Computed values

[transition-state theory on r2SCAN+rVV10] otherwise hydrogen-covered silicon (110) surface, reaction Br* + H* → HBr(g) (recombinative desorption) at two bonded surface atoms (Ge-Br and Ge-H), in-plane supercell area 1.25 nm² (remark: this method missed its lab check on barriers; the products lie above the transition state): common logarithm of the reaction rate constant over the barrier (s⁻¹) at T = 400 °C = -1.8, common logarithm of the reaction rate constant over the barrier (s⁻¹) at T = 600 °C = 1.7, common logarithm of the reaction rate constant over the barrier (s⁻¹) at T = 800 °C = 3.9, common logarithm of the reaction rate constant over the barrier (s⁻¹) at T = 1000 °C = 5.4
[r2SCAN-D4/SMD//B3LYP-D4] wet-etch step in which aqueous F⁻ breaks the Si-Ge bond of the SiGe cluster model SiF3-GeH3, 3 extra explicit H2O, [etchant] = 1 M, associative pathway (remark: this method missed its lab check; ωB97M-V's barriers for Ge and SiGe are far above those from measured etch rates): Gibbs free energy barrier at 25 °C (largest rise from the reactants or any preceding minimum) = 43.9 kJ/mol, log10(k_Eyring/s⁻¹) per bond at 25 °C with 1 mol/L etchant = 5.1
[r²SCAN] an extra K atom in amorphous LaAlO3, charge +1, mean over cells (remark: a learned potential made the glass): QTAIM charge of K at the transition state of migration = 0.79 e, N↑ − N↓ at the saddle point of migration = 0 Bohr magnetons, nearest-neighbour distance of K at the migration saddle point = 2.42 Å, host strain energy at the saddle point of the hop = 3.04 eV
[r2SCAN+rVV10] pristine Ru(0001), reaction [C4H9S]* + AlCl3 → Cl* + [C4H9S]AlCl2 at a full inhibitor layer of butanethiol (bound by BuSH → C4H9S* + ½ H2; 5.7 per nm²), in-plane cell area 1.57 nm² (remark: not checked against measurements; the separated products may be too high): reaction energy between isolated reactants and isolated products = 1.23 eV